According to LAK, Ge3P4 (space group P-43m) has a calculated Eg of 0.75 eV.